With HSE06, we obtain for Ga on Zn's site next to a vacancy of In in InGaZnO4 [P2/m] (with its cations ordered, on the In site with 6 O neighbours at a mean 2.19 Å, net spin 1 μB at charge -1 and 0 μB at charge -2) a configuration-coordinate difference ΔQ between the q = -1 and q = -2 equilibrium geometries of 2.94 amu^½ Å and a largest atomic displacement between the -1 and -2 charge states of 0.19 Å.

With r²SCAN ΔSCF on r²SCAN+rVV10 geometries, we obtain for a surface W atom (bonded to H and 10 W, and to C of the adsorbate; level with the adsorbate-free surface's top heavy atom; one of 2 alike) beside the adsorbed product of the step AlMe2(OiPr) → AlMe(OiPr)* + Me* on bare W(110) (coverage 0.88 per nm²) (remark: its lab check passed, but had no case like this; the product may have lower forms) an E_B(W 4f7/2) (E_F = 0, calibrated to one experimental line) of 31.24 eV, a W 4f7/2 relative binding energy (substrate line set to zero) of -0.15 eV, a W 4f7/2 CLS in the initial-state approximation, relative to the substrate peak of 0.01 eV and a W 4f7/2 XPS shift due to final-state effects, measured from the substrate's own peak of -0.16 eV.

With rev-vdW-DF2, we obtain for the band of the scissor of CH2 bonded to C and O (mixed with the antisymmetric deformation of CH3 bonded to C; one mode per cell) at the reacting site after the step O-H* + SiMe3(OEt) → O-SiMe2(OEt)* + CH4 on amorphous SiO₂ with 4.1 OH/nm² (supercell cross-section 1.5 nm²) (remark: not checked against measurements; one small patch, and a learned potential made the glass; the product may have lower forms) an out-of-plane IR intensity per cell of 0.9 km/mol.

Calculations on Ag substituting for one Ni atom at a depth of 4.3 Å in Al-terminated NiAl(100) with rev-vdW-DF2 (remark: this method missed its lab check on pure metals; the clean slab may be magnetic; run without spin, though it may be magnetic) yield a ΔE for host + Ag(s) → host with Ag replacing one Ni + Ni(s, ferromagnetic) of 1.69 eV.